First-principles data

With r²SCAN+rVV10, we obtain for Y3La (Pm-3m, #221) a formation energy per atom of 0.07 eV per atom.
With HSE06+D3, we obtain for ordered Hg0.5Cd0.5Br2 (I-4, #82) a formation energy per atom of -0.72 eV per atom.
Calculations on TaInTl2S4 (I-42m, #121) with r²SCAN+rVV10 yield a formation energy per atom of -0.74 eV per atom.
With DFT (r2SCAN), we obtain for MoB2 (molybdenum diboride) (P63/mmc, #194) a formation energy per atom of -0.35 eV per atom. As measured, MoB2 (hexagonal, P6/mmm) has a formation enthalpy of -96.2 kJ/mol, or -0.332 eV/atom (298 K).
Calculations on Co2CeB6 (Immm, #71) with DFT-PBE yield a formation energy per atom of -0.51 eV per atom.
Calculations on TiNa2Cs2Se4 (P42/mcm, #132) with r²SCAN+rVV10 yield a formation energy per atom of -1.42 eV per atom.
With DFT (r2SCAN), we obtain for SnCd4CsAs2 (P4/mmm, #123) a formation energy per atom of -0.27 eV per atom.
With r²SCAN+rVV10, we obtain for InTlI2 (R-3m, #166) a formation energy per atom of -0.58 eV per atom.
Calculations on Sr2PtBi (I4/mmm) with r²SCAN+rVV10 yield a formation energy per atom of -0.80 eV per atom.
With DFT (r2SCAN), we obtain for CrSeI (P42/mmc, #131) a formation energy per atom of -0.72 eV per atom.
With DFT (r2SCAN), we obtain for TiO2 (titanium(IV) oxide) (I4/mmm, #139) a formation energy per atom of -3.28 eV per atom. Experiment gives TiO2 (phase not stated) a formation enthalpy of -944.7 kJ/mol, or -3.264 eV/atom (298 K).
Calculations on BaAcTe2 (P63/mmc) with DFT-PBEsol yield a formation energy per atom of -1.64 eV per atom.
Calculations on IrRhO4 (P21/c, #14) with DFT (r2SCAN) yield a formation energy per atom of -0.97 eV per atom.
Calculations on RaSbO3 (Fm-3m, #225) with r²SCAN+rVV10 yield a formation energy per atom of -2.22 eV per atom.
Calculations on LaIrGa2 (Cmcm) with DFT (r2SCAN) yield a formation energy per atom of -0.79 eV per atom.
With r²SCAN+rVV10, we obtain for Sr2PbSe3 (P4/mmm) a formation energy per atom of -1.82 eV per atom.
Calculations on Tl5Te3 (I4/mcm, #140) with r²SCAN+rVV10 yield a formation energy per atom of -0.34 eV per atom. Experiment gives Tl5Te3 (I4/mcm) a formation enthalpy of -216.7 kJ/mol (298 K).
With DFT (r2SCAN), we obtain for NaBiTi2O6 (BNT) (Pmm2, #25) a formation energy per atom of -2.65 eV per atom.
Calculations on YSeS (Immm) with r²SCAN+rVV10 yield a formation energy per atom of -1.96 eV per atom.
Calculations on Sn3PO4F3 (R3, #146) with DFT (r2SCAN) yield a formation energy per atom of -2.17 eV per atom.
With r²SCAN+rVV10, we obtain for AlKHF3 (Pmmm, #47) a formation energy per atom of -2.81 eV per atom.
With r²SCAN+rVV10, we obtain for HgTl2Br4 (Pbam, #55) a formation energy per atom of -0.77 eV per atom.
With DFT (LDA), we obtain for La4Yb (R-3m) a formation energy per atom of 0.01 eV per atom.
Calculations on LuH6P3O6 (R-3, #148) with DFT-PBEsol yield a formation energy per atom of -1.49 eV per atom.